Cu8SnGe in P422, -0.5% uniaxial strain along [110]
functional: DFT-HSE06
calculated band-gap energy: 0.00 eV